Computed values

| formula | functional | remark | σGB (grain boundary energy) [J/m^2] |
|---|---|---|---|
| [1-10] asymmetric tilt boundary Σ9 (771)/(-5-57) in fcc-Rh | PBEsol | the same calculation in r2SCAN missed its lab check | 1.437 |